DFT results

Calculations on IrRu$_2$W (Cmcm) with r2SCAN+SOC yield a near-Fermi-level density of states (DOS, window half-width ≈ 0.4 eV) of 0.650 states/eV per atom. Calculations on FeSc$_4$Te (001) (C2/c) (7.6 Å thick layer) with r²SCAN yield a surface energy γ of 1.24 J/m^2.